Calculated properties

Si (silicon), substitutional Zn atom next to a substitutional Sb atom, net spin 1 μB at charge 0 and 0 μB at charge -1 by HISS (remark: such barriers missed their lab check, and real ones can be far lower) -> non-radiative electron-capture barrier by Marcus theory, starting from charge state 0 0.89 eV, Marcus barrier for hole capture in charge state -1 0.10 eV
bixbyite yttrium oxide, substitutional Mn impurity at the Y site, on the Y site with 6 O neighbours at a mean 2.28 Å, net spin 3 μB at charge +1 and 4 μB at charge 0 by HSE06 (remark: such barriers missed their lab check, and real ones can be far lower) -> non-radiative electron-capture barrier by Marcus theory, starting from charge state +1 0.75 eV
tetragonal strontium titanate, substitutional Re impurity at the Ti site, net spin 1 μB at charge +2 and 2 μB at charge +1 by DD-r2SCAN (remark: the carrier changes its orbital on the way; depends on the cell's size; may include a distortion of the host itself; such barriers missed their lab check, and real ones can be far lower) -> non-radiative electron-capture barrier by Marcus theory, starting from charge state +2 0.04 eV, Marcus barrier for hole capture in charge state +1 0.62 eV
GaN (gallium nitride), vacancy on the Ga sublattice next to a substitutional Al impurity at the Ga site, net spin 3 μB at charge 0 and 2 μB at charge -1 by DD-r2SCAN (remark: the spin is unsure; the carrier moves to other atoms on the way, and a lower barrier may exist; the carrier changes its orbital on the way; such barriers missed their lab check, and real ones can be far lower) -> Marcus barrier for hole capture in charge state -1 0.58 eV
AlN (aluminum nitride), substitutional K impurity at the Al site, net spin 0 μB at charge 0 and 1 μB at charge -1 by r2SCAN (remark: the spin is unsure; may be a broken-symmetry spin state; the carrier changes its orbital on the way; such barriers missed their lab check, and real ones can be far lower) -> Marcus barrier for hole capture in charge state -1 0.17 eV
monoclinic hafnium oxide, substitutional Ti impurity at the Hf site next to a substitutional Mg impurity at the Hf site, net spin 1 μB at charge -1 and 0 μB at charge -2 by HSE06 (remark: one charge is never the lowest (negative U); from an extrapolated curve; such barriers missed their lab check, and real ones can be far lower) -> non-radiative electron-capture barrier by Marcus theory, starting from charge state -1 2.34 eV
cubic diamond (carbon), substitutional Au atom, net spin 3 μB at charge 0 and 2 μB at charge -1 by r2SCAN (remark: the carrier changes its orbital on the way; such barriers missed their lab check, and real ones can be far lower) -> non-radiative electron-capture barrier by Marcus theory, starting from charge state 0 2.11 eV
ZnO (zinc oxide), substitutional Ru impurity at the Zn site, net spin 4 μB at charge +2 and 5 μB at charge +1, in a metastable form at charge +2 by HSE06 (remark: a lower electronic state was found; one vibration describes it poorly; from an extrapolated curve; such barriers missed their lab check, and real ones can be far lower) -> non-radiative electron-capture barrier by Marcus theory, starting from charge state +2 0.02 eV, Marcus barrier for hole capture in charge state +1 0.07 eV
monoclinic InGaZnO₄ (IGZO) in P2/m, vacancy on the In sublattice next to a Ga antisite on the Zn site, with its cations ordered, on the In site with 6 O neighbours at a mean 2.19 Å, net spin 1 μB at charge +1 and 2 μB at charge 0, in a metastable form at charge +1 by HSE06 (remark: may be a broken-symmetry spin state; one charge is never the lowest (negative U); the same atoms are lower as another defect; the carrier changes its orbital on the way; from an extrapolated curve; such barriers missed their lab check, and real ones can be far lower) -> Marcus barrier for hole capture in charge state 0 0.09 eV
3C-silicon carbide in F4̄3m, substitutional Co impurity at the Si site, net spin 1 μB at charge 0 and 2 μB at charge -1, in a metastable form at charge -1 by DD-r2SCAN (remark: such barriers missed their lab check, and real ones can be far lower) -> non-radiative electron-capture barrier by Marcus theory, starting from charge state 0 0.42 eV, Marcus barrier for hole capture in charge state -1 1.04 eV
rutile SnO2 in P42/mnm, Si on Sn's site, net spin 1 μB at charge +1 and 0 μB at charge 0 by r2SCAN (remark: one charge would lose its carrier to a band; from an extrapolated curve; such barriers missed their lab check, and real ones can be far lower) -> non-radiative electron-capture barrier by Marcus theory, starting from charge state +1 1.64 eV, classical hole-capture energy barrier from the crossing of the configuration-coordinate curves, initial charge 0 0.14 eV, Marcus barrier for hole capture in charge state 0 0.14 eV
ordered Hf₀.₅Zr₀.₅O₂ in Pc, vacancy on the O sublattice next to a substitutional Ga impurity at the Hf site, on the O site with 2 Hf + 1 Zr neighbours at a mean 2.11 Å, net spin 1 μB at charge +2 and 0 μB at charge +1 by HSE06 (remark: the host also self-traps holes; from an extrapolated curve; such barriers missed their lab check, and real ones can be far lower) -> Marcus barrier for hole capture in charge state +1 0.12 eV